First-principles data

Calculations on the etch step (*O)SiF3 + HF(g) + H2O(g) → *OH + H2O(g) + SiF4(g) (HF breaking the last Si-O back bond, with H2O as the proton's relay; once the site has reacted with 2 HF) on α-cristobalite SiO2(101) with 4.9 F per nm² (1.63 nm² cell) with rev-vdW-DF2//r2SCAN+rVV10 (remark: r2SCAN+rVV10 missed its lab check on barriers; a higher saddle may lie on the way; the saddle covers only a later part of the step; the saddle covers only part of the step) yield a reverse barrier (from the adsorbed products) of 0.71 eV.

Calculations on a Si dangling bond (backed by three Si) near the interface of HfO2/SiO2 on Si(001) (0.6 Å into the Si from interface 4, the lower (001) face of Si against SiO2, total charge 0, reaction: Si• + HF → Si-F + H) with RPBE (remark: one path at one site in one model; the released atom ends up bonded, not free; not checked against measurements) yield a reverse barrier of 1.09 eV.

Calculations on the etch step *Ga + *OH + HI(g) → *Ga-I + H2O(g) (HI turning OH into H2O) on GaAs(110), with one OH on each top Ga and one H on each top As (1.35 nm² cell) with HSE06-D3(BJ)//r2SCAN+rVV10 (remark: not checked against measurements; a higher saddle may lie on the way; the saddle covers only a later part of the step; the saddle covers only part of the step; the surface is metastable, as it has a lower form) yield a reverse barrier (from the adsorbed products) of 0.65 eV.

Calculations on the reaction Si3H8(g) → SiH(SiH3)2* + H* (dissociative adsorption) at two neighbouring rebonded atoms at a step's foot (bare Si and bare Si) on rebonded SB steps on clean Si(001)-(2×1) (A = 4.73 nm² per surface cell) with rev-vdW-DF2//r2SCAN+rVV10 (remark: r2SCAN+rVV10 missed its lab check on barriers; a structure isn't fully relaxed; its electronic state is in doubt; other bonds change too; the steps were kept buckled, though a level form with spins is lower in some methods) yield a reverse barrier of 1.90 eV.

Calculations on a Ge dangling bond (backed by three Ge) near the interface of GeO2 on Ge(001) (1.5 Å into the Ge from interface 2, total charge 0, reaction: Ge• + H2 → Ge-H + H) with DFT-HSE06 (remark: one path at one site in one model; the released atom ends up bonded, not free; not checked against measurements) yield a reverse barrier of 0.12 eV.

With DFT-HSE06, we obtain for a regular O atom near the interface of amorphous Al2O3 on amorphous InGaZn4O7 (1.9 Å into the amorphous Al2O3 from interface 1, total charge +1, reaction: O-H → H on another O, sought towards the channel's middle) (remark: one path at one site in one model; the products have a lower arrangement; not checked against measurements) a reverse barrier of 0.68 eV and a reaction energy (final less initial state) of 0.92 eV.

Calculations on an N dangling bond (backed by three Si) near the interface of Si3N4 on Si(111) (5.2 Å into the amorphous Si3N4 from interface 1, total charge 0, reaction: N• + H2 → N-H + H) with DFT-HSE06 (remark: one path at one site in one model; not checked against measurements) yield a reverse barrier of 0.32 eV.

With DFT-r2SCAN, we obtain for defect-free O site near the all-amorphous interface of Al2O3 on InGa3Zn2O8 (2.4 Å into the amorphous InGa3Zn2O8 from interface 1, total charge +1, reaction: O-H → H on another O, sought towards the channel's middle) (remark: one path at one site in one model; not checked against measurements) a reverse barrier of 0.16 eV.

With r2SCAN+rVV10, we obtain for a regular Si-O bond near the interface of amorphous SiO2 on amorphous InGaZnO4 (0.1 Å into the amorphous InGaZnO4 from interface 2, total charge 0, reaction: Si-O + H2O → Si-OH + H-O) (remark: one path at one site in one model; the products have a lower arrangement; not checked against measurements) a reverse barrier of 0.99 eV and a reaction energy (final less initial state) of 0.58 eV.

Calculations on a Si dangling bond bonded to two C atoms and one N atom near the interface between nitrided SiO2 and 4H-SiC(11-20) (0.6 Å into the 4H-SiC from interface 2, total charge +1, reaction: Si-H → bare Si + H in a nearby bond) with DFT-HSE06 (remark: one path at one site in one model; the bonds that change differ from those named; an end point may not be fully relaxed; this method missed its lab check) yield a reverse barrier of 0.21 eV.

With DFT-r2SCAN, we obtain for a Si dangling bond (backed by two Si and one Ge) near the interface of HfO2/SiO2 on Si0.75Ge0.25(001) strained to Si (0.4 Å into the Si0.75Ge0.25 from interface 1, the upper (001) face of Si0.75Ge0.25 against SiO2, total charge +1, reaction: Si-H → bare Si + H in a nearby bond) (remark: one path at one site in one model; the products have a lower arrangement; the same calculation in HSE06 missed its lab check) a reverse barrier of 0.48 eV.

Calculations on the reaction C3H8(g) → CH(CH3)2* + H* (dissociative adsorption) at two neighbouring atoms of a step's edge (bare Si and bare Si) on otherwise H-covered 4H-SiC(000-1) with bilayer steps (2.62 nm² cell) with ωB97M-V//r2SCAN+rVV10 (remark: r2SCAN+rVV10 missed its lab check on barriers; a spin crossing wasn't calculated) yield a reverse barrier of 3.44 eV.

Calculations on a near-interface dangling-bond defect on a Si atom bonded to three O atoms, in SiO2 on (001) silicon (model 4) (3.3 Å into the amorphous SiO2 from interface 1, total charge 0, reaction: Si• + H2 → Si-H + H) with DFT-r2SCAN (remark: one path at one site in one model; the products have a lower arrangement; the same calculation in HSE06 missed its lab check) yield a reverse barrier of 0.20 eV and a reaction energy (final less initial state) of 0.31 eV.

Calculations on the reaction O-H* + O-Sn(NMe2)3* → (O)2Sn(NMe2)2* + HNMe2 (later ligand exchange; following O-H* + Sn(NMe2)4 → O-Sn(NMe2)3* + HNMe2; the grafted Sn is bonded to one O and one OH of the surface) on hydroxylated rutile SnO2 (110) surface with terminal and bridging OH densities of 4.7 and 4.7 nm⁻² respectively (A = 1.29 nm² per surface cell) with rev-vdW-DF2//r2SCAN+rVV10 (remark: r2SCAN+rVV10 missed its lab check on barriers; a lower path may exist; other bonds change too; sensitive to the slab's thickness) yield a reverse barrier (from the adsorbed products) of 0.47 eV and an overall barrier (largest rise from any state to a later one, desorption included) of 0.80 eV.

With rev-vdW-DF2//r2SCAN+rVV10, we obtain for the reaction O-H* + BCl3 → O-BCl2* + HCl (first ligand exchange) on OH-terminated α-Al2O3(0001) with a bridging-OH coverage of 15.3 per nm² (A = 1.37 nm² per surface cell) (remark: r2SCAN+rVV10 missed its lab check on barriers; other bonds change too) a reverse barrier (from the adsorbed products) of 0.21 eV and an overall barrier (largest rise from any state to a later one, desorption included) of 0.71 eV.

With DFT-r2SCAN, we obtain for O vacancy near the amorphous HfO2/amorphous In2O3 interface (5.4 Å into the amorphous HfO2 from interface 1, total charge +1, reaction: H in the O vacancy → the vacancy + H on a nearby anion) (remark: one path at one site in one model; the products have a lower arrangement; not checked against measurements) a reverse barrier of 0.34 eV and a reaction energy (final less initial state) of 2.05 eV.

Calculations on a Ga dangling bond (backed by two As and one O) near the interface of Al2O3 on cation-terminated In0.5Ga0.5As(001) (0.5 Å into the In0.5Ga0.5As from interface 2, the lower cation-terminated (001) face of In0.5Ga0.5As against Al2O3, total charge 0, reaction: Ga• + H2 → Ga-H + H) with DFT-HSE06 (remark: one path at one site in one model; the released atom ends up bonded, not free; not checked against measurements) yield a reverse barrier of 0.08 eV.

With DFT-r2SCAN, we obtain for an O vacancy near the interface of amorphous Al2O3 on amorphous In3GaZn2O8 (6.7 Å into the amorphous In3GaZn2O8 from interface 2, total charge +1, reaction: H in the O vacancy → the vacancy + H on a nearby anion) (remark: one path at one site in one model; the products have a lower arrangement; not checked against measurements) a reverse barrier of 0.37 eV and a reaction energy (final less initial state) of 0.23 eV.

With HISS, we obtain for defect-free O site near the all-amorphous interface of HfO2 on InGa3Zn2O8 (2.0 Å into the amorphous HfO2 from interface 1, total charge +1, reaction: O-H → H on another O, sought towards the channel's middle) (remark: one path at one site in one model; the products have a lower arrangement; not checked against measurements) a reverse barrier of 0.95 eV.

With DFT-HSE06, we obtain for O vacancy near the amorphous Al2O3/amorphous InGaZnO4 interface (6.6 Å into the amorphous InGaZnO4 from interface 2, total charge +2, reaction: H in the O vacancy + H on a nearby anion → the vacancy + H2) (remark: one path at one site in one model; not checked against measurements) a reverse barrier of 0.68 eV.

Calculations on a dangling bond on an N atom bonded to three Ga, near the Al2O3–GaN(0001) interface (1.1 Å into the GaN from interface 2, the N face, (000-1), of GaN against Al2O3, total charge 0, reaction: N-H → bare N + H on a nearby anion) with DFT-r2SCAN (remark: one path at one site in one model; the end is hardly a minimum; not checked against measurements) yield a reverse barrier of 0.01 eV and a reaction energy (final less initial state) of 2.14 eV.

Calculations on a dangling bond on an N atom bonded to three Ga, near the Al2SiO5–GaN(0001) interface (1.1 Å into the GaN from interface 2, the N face, (000-1), of GaN against Al2SiO5, total charge 0, reaction: N• + H2 → N-H + H) with DFT-HSE06 (remark: one path at one site in one model; the released atom ends up bonded, not free; a doubtful saddle; no saddle lies above both ends; not checked against measurements) yield a reverse barrier of 0.97 eV.

With r2SCAN+rVV10, we obtain for the reaction PH2* + H* → PH* + H2(g) (elimination from an adsorbed fragment; the group's H leaves with the other site's H) at the two atoms of one dimer (Ge-PH2 and Ge-H) on hydrogen-passivated (2×1) reconstruction of the silicon (001) surface, outside the reaction site (A = 2.36 nm² per surface cell) (remark: not checked against measurements; a spin crossing wasn't calculated; the path's product lies well above the lowest) a reverse barrier (from the adsorbed products) of 0.06 eV.

Calculations on a near-interface N dangling bond back-bonded to two Si for Si2N2O on Si(001) (4.6 Å into the amorphous Si2N2O from interface 1, total charge 0, reaction: N• + H2 → N-H + H) with r2SCAN+rVV10 (remark: one path at one site in one model; not checked against measurements) yield a reverse barrier of 0.44 eV.

With HSE06-D3(BJ)//r2SCAN+rVV10, we obtain for the etch step (*Ge)GeF3 + H2O(g) → *GeH + GeF3(OH)(g) (H2O breaking the last Ge-Ge back bond; once the site has reacted with 2 HF) on Ge(100)-(2×1), with one H on each dimer atom (1.28 nm² cell) (remark: r2SCAN+rVV10 missed its lab check on barriers; may include the relief of strain in an etched pit) a reverse barrier (from the adsorbed products) of 1.84 eV.

Calculations on the etch step *MgBr + HBr(g) → *MgBr-Br + H (on 1 O) (HBr splitting its H-Br bond; once the site has reacted with 1 HBr) on bare MgO(100) (1.41 nm² cell) with rev-vdW-DF2//r2SCAN+rVV10 (remark: not checked against measurements; a barrierless path may exist; a lower path may exist; the product isn't quite the equation's) yield a reverse barrier (from an intermediate) of 0.76 eV.

With HSE06-D3(BJ)//r2SCAN+rVV10, we obtain for the etch step *GaCl + HCl(g) → *GaCl-Cl + H (on 1 N) (HCl splitting its H-Cl bond) on GaN(0001), with three Cl for every four top Ga atoms (initial N site coordination: 4 Ga at 1.93/1.94/1.95/1.98 Å, A_cell = 1.05 nm²) (remark: not checked against measurements; a higher saddle may lie on the way; a lower path may exist; the polar slab has an unscreened field; the saddle covers only a later part of the step; the saddle covers only part of the step) a reverse barrier of 1.06 eV.

Calculations on a regular Al-O bond near the interface of Al2O3 on Ga-terminated GaAs(001) (1.2 Å into the amorphous Al2O3 from interface 1, the upper cation-terminated (001) face of GaAs against Al2O3, total charge 0, reaction: Al-O + HF → Al-F + H-O) with r2SCAN+rVV10 (remark: one path at one site in one model; the bonds that change differ from those named; may include a change elsewhere in the stack; not checked against measurements) yield a reverse barrier of 1.56 eV.

Calculations on the etch step (*N)2(*NH)SiBr + H2O(g) → (*N)2SiBr(OH)···*NH2 (H2O adding across the Si-N back bond (to *NH)) on β-Si3N4(0001) with 6.0 NH2 and 6.0 NH per nm² (1.50 nm² cell) with HSE06-D3(BJ)//r2SCAN+rVV10 with a CCSD(T) cluster correction (remark: r2SCAN+rVV10 missed its lab check on barriers; a lower path may exist; other bonds change too; the product isn't quite the equation's) yield a reverse barrier of 2.83 eV.

Calculations on the reaction WCl4* → WCl3* + Cl* (further dissociation; following WCl5 → WCl4* + Cl*; the grafted W is bonded to four Mo of the surface) on uncovered Mo(110) surface (A = 1.12 nm² per surface cell) with r2SCAN+rVV10 (remark: not checked against measurements; other bonds change too) yield a reverse barrier of 0.61 eV.

Calculations on defect-free O site near the all-amorphous interface of HfO2 on InGaZnO4 (4.1 Å into the amorphous InGaZnO4 from interface 2, total charge +1, reaction: O-H → H on another O, sought towards the channel's middle) with HISS (remark: one path at one site in one model; the end is hardly a minimum; the products have a lower arrangement; not checked against measurements) yield a reverse barrier of 0.02 eV and a reaction energy (final less initial state) of 0.68 eV.

With DFT-HSE06, we obtain for a regular Si-Si bond near the interface of SiO2 on Si0.75Ge0.25(001) strained to Si (1.6 Å into the Si0.75Ge0.25 from interface 1, total charge 0, reaction: Si-Si + H2 → Si-H + H-Si) (remark: one path at one site in one model; not checked against measurements) a reverse barrier of 1.67 eV.